crystal, symmetry, system, theory, remark, result
NbW2MoS8, P3m1, ε_biax = +1.6% in the (0001) plane, GFN1-xTB (tight binding), -, electronic density of states near the Fermi level (within about 0.4 eV) 0.256 states/eV per atom; strain energy 5.538 meV/atom; mean in-plane normal stress in the tension-positive convention 3.072 GPa
ullmannite (NiSbS), -, "(001) in-plane biaxial strain of +2.4%, no out-of-plane cell relaxation", DFT-PBE, -, electronic density of states near the Fermi level (within about 0.4 eV) 0.469 states/eV per atom
MoMn3O8, P2/m, ε_biax = +2% in the (001) plane, DFT-PBE, doubtful, electronic density of states near the Fermi level (within about 0.4 eV) 0.377 states/eV per atom; spin polarization near the Fermi level 1.00 %
Zr2Si6C5Ge3, P3m1, -, DFT (LDA), -, electronic density of states near the Fermi level (within about 0.4 eV) 0.247 states/eV per atom